Compound & Space group & Method & Result \\
\hline
Mg$_2$TaB$_4$ & R-3m, No. 166 & r2SCAN & calculated density 5.88 g/cm^3; energy relative to competing phases 65 meV/atom; energy of cohesion 5.55 eV/atom; electronic density of states at the Fermi level N(E$_F$) 0.24 per eV per atom \\
Pt3Ge & I4/mcm & r2SCAN & calculated density 17.87 g/cm^3; energy relative to competing phases 14 meV/atom; energy of cohesion 5.52 eV/atom; electronic density of states at the Fermi level N(E$_F$) 0.17 per eV per atom \\
Tl$_4$BaV$_2$O$_8$ & R-3m, No. 166 & r2SCAN & calculated density 6.94 g/cm^3; energy of cohesion 4.94 eV/atom \\
Fe$_2$Co$_2$GaTe & P-6, No. 174 & r2SCAN & calculated density 7.39 g/cm^3; energy of cohesion 3.95 eV/atom; electronic density of states at the Fermi level N(E$_F$) 0.297 per eV per atom \\
Hg$_2$Al$_4$GeSiAs$_8$ & C2, No. 5 & r2SCAN+rVV10 & calculated density 5.36 g/cm^3; energy relative to competing phases 30 meV/atom; energy of cohesion 3.42 eV/atom \\
CdZn$_2$GeAs$_2$S$_2$ & I-4m2, No. 119 & r2SCAN & calculated density 4.92 g/cm^3; energy relative to competing phases 19 meV/atom; energy of cohesion 2.98 eV/atom \\
ScZr$_3$C$_2$ & P2/m, No. 10 & r2SCAN & calculated density 5.44 g/cm^3; energy relative to competing phases 45 meV/atom; energy of cohesion 6.75 eV/atom; electronic density of states at the Fermi level N(E$_F$) 0.47 per eV per atom \\
LiP$_3$H$_2$ & Cc, No. 9 & r2SCAN & calculated density 1.65 g/cm^3; energy relative to competing phases 36 meV/atom; energy of cohesion 2.96 eV/atom \\